DFT results

Within r2SCAN, ScAg3 in Pmmn is found to have a nearest-neighbour Ag–Ag distance of 2.89 Å and a shortest Sc–Ag distance of 2.90 Å.
LaYBi in I4/mmm was studied in r2SCAN+rVV10, where its shortest Y–Bi distance equals 3.15 Å and its nearest-neighbour La–La distance equals 3.19 Å.
Sr₂Pd₃AuGe₄ in P4̄m2 was studied in r2SCAN, where its shortest Pd–Ge distance equals 2.53 Å, its shortest Au–Ge distance equals 2.59 Å and its shortest Sr–Ge distance equals 3.36 Å.
Within r2SCAN+rVV10, YAlS₃ in Ama2 is found to have a shortest Al–S distance of 2.21 Å and a shortest Y–S distance of 2.66 Å.
Rb₆IrF₁₂ in R3̄ was studied in r2SCAN, where its shortest Ir–F distance equals 1.89 Å and its shortest Rb–F distance equals 2.64 Å.
Within r2SCAN+rVV10, SrSnS2 in Pmn21 is found to have a shortest Sn–S distance of 2.73 Å and a shortest Sr–S distance of 2.96 Å.
Within r2SCAN+U+rVV10, LiTl2MnBr5 in Cmc21 is found to have a shortest Li–Br distance of 2.44 Å, a shortest Mn–Br distance of 2.64 Å and a shortest Tl–Br distance of 3.18 Å.
CsCrCl₃ in C2/c was studied in r2SCAN+U+rVV10, where its shortest Cr–Cl distance equals 2.40 Å and its shortest Cs–Cl distance equals 3.56 Å.
Within r2SCAN, MgNi2Cu3 in P6/mmm is found to have a nearest-neighbour Cu–Cu distance of 2.37 Å, a shortest Ni–Cu distance of 2.43 Å and a shortest Mg–Ni distance of 2.73 Å.
Within r2SCAN, MoMn5 in F-43m is found to have a nearest-neighbour Mn–Mn distance of 2.36 Å and a shortest Mo–Mn distance of 2.81 Å.
ZrMnP in P-62m was studied in r2SCAN, where its shortest Mn–P distance equals 2.43 Å and its shortest Zr–P distance equals 2.69 Å.
Within r2SCAN+rVV10, K₂Nd₂PaSe₆ in C2/m is found to have a shortest Pa–Se distance of 2.87 Å, a shortest Nd–Se distance of 2.96 Å and a shortest K–Se distance of 3.30 Å.
RhIrZn4Ge2 in P-6m2 was studied in r2SCAN, where its shortest Ir–Ge distance equals 2.39 Å, its shortest Rh–Ge distance equals 2.39 Å, its shortest Rh–Zn distance equals 2.62 Å and its shortest Ir–Zn distance equals 2.65 Å.
Within r2SCAN, CaIrF₆ in R3̄ is found to have a shortest Ir–F distance of 1.94 Å and a shortest Ca–F distance of 2.26 Å.
Mg12Ga6Al in R-3 was studied in r2SCAN, where its shortest Mg–Ga distance equals 2.89 Å and its shortest Mg–Al distance equals 3.06 Å.
Within r2SCAN, NpFeRh₂ in P4/mmm is found to have a shortest Fe–Rh distance of 2.79 Å and a shortest Np–Rh distance of 2.79 Å.
Within r2SCAN+rVV10, La₄RhTe₃ in P2/c is found to have a shortest La–Rh distance of 2.82 Å and a shortest La–Te distance of 3.17 Å.
Within r2SCAN, LiAcHf2N4 in Cmcm is found to have a shortest Li–N distance of 1.91 Å, a shortest Hf–N distance of 2.15 Å and a shortest Ac–N distance of 2.57 Å.
Within r2SCAN, Ba₂Pt₆GeSb in R3̄m is found to have a shortest Pt–Ge distance of 2.49 Å, a shortest Pt–Sb distance of 2.57 Å and a shortest Ba–Pt distance of 3.25 Å.
NiCu₃ in Pm3̄m was studied in r2SCAN, where its shortest Ni–Cu distance equals 2.51 Å.
C₄H₇CdIN₂OS₂ in P2₁/c was studied in r2SCAN+rVV10, where its shortest N–H distance equals 1.01 Å, its shortest C–H distance equals 1.09 Å, its shortest C–N distance equals 1.17 Å, its shortest C–O distance equals 1.32 Å, its shortest C–S distance equals 1.64 Å and its shortest Cd–N distance equals 2.23 Å.
C₁₃H₁₈O₃ in P2₁ was studied in r2SCAN+rVV10, where its shortest H–O distance equals 0.98 Å, its shortest C–H distance equals 1.08 Å, its nearest-neighbour C–C distance equals 1.39 Å and its shortest C–O distance equals 1.41 Å.
Within r2SCAN, KCoIO₆ in P312 is found to have a shortest Co–O distance of 1.87 Å, a shortest I–O distance of 1.89 Å and a shortest K–O distance of 2.73 Å.
VZn₃Ga₃ in R3̄m was studied in r2SCAN, where its shortest V–Ga distance equals 2.64 Å and its nearest-neighbour Zn–Zn distance equals 2.64 Å.